{"formula": "GeHfO₄", "sg": "P6̄m2", "xc": "DFT-PBEsol", "calculated minimum direct band gap [eV]": 4.447}
{"formula": "Ni₂GeSi", "sg": "P2₁/m", "case": "ε_biax = +2% in the (001) plane", "xc": "SevenNet-0 (machine-learned potential)", "average volume per atom [A^3/atom]": 13}
{"formula": "half-Heusler YNiSb", "xc": "DFT (LDA)", "ν_VRH": 0.249, "polycrystalline longitudinal sound velocity [km/s]": 5.146, "polycrystalline shear wave velocity [km/s]": 2.976, "Debye temperature from elastic constants [K]": 363.2}
{"formula": "ScPb₂NbO₆", "sg": "Pmm2", "case": "uniaxial strain ∥ [010]: +0.8%", "xc": "TPSS", "average volume per atom [A^3/atom]": 14}
{"formula": "CsInCl₂", "sg": "Cmcm", "xc": "PET-OMat-S (machine-learned potential)", "average volume per atom [A^3/atom]": 38}
{"formula": "Nb₈C₃N₅", "sg": "Amm2", "case": "uniaxial strain ∥ [010]: +2.25%", "xc": "MACE-MPA-0 (machine-learned potential)", "E_strain [meV per atom]": 8.650, "axial stress under uniaxial loading (tensile positive) [GPa]": 11.08}
{"formula": "Ga3YN4", "sg": "P3m1", "xc": "DFT-PBEsol", "average volume per atom [A^3/atom]": 13}
{"formula": "Au3In4Sn2", "sg": "P-3m1", "case": "P-3m1 order with 67% unlike pairs", "xc": "DFT (LDA)", "average DOS within approximately ±0.2 eV of the Fermi level [states/eV per atom]": 0.362}
{"formula": "cubic silicon nitride", "xc": "revPBE", "remark": "doubtful", "hole conductivity effective mass (directional harmonic mean) [m0]": 0.748}
{"formula": "MgZnO2", "sg": "P3m1", "xc": "PET-OMat-S (machine-learned potential)", "average volume per atom [A^3/atom]": 12}
{"formula": "2H-chromium diselenide", "case": "ε_biax = +2% in the (0001) plane", "xc": "rVV10", "lowest zone-center optical phonon frequency (negative if imaginary) [cm^-1]": 31.08}
{"formula": "LiRu3Si2", "sg": "P6/mmm", "xc": "DFT-PBEsol", "heat of formation [eV/atom]": -0.1}